According to HSE06, In₅SbAs₂P₂ (C2) has a computed band gap of 0.71 eV.
According to HSE06, Zn₃Sn₂Ge₅P₆ (I4̄3m) has a computed band gap of 1.37 eV.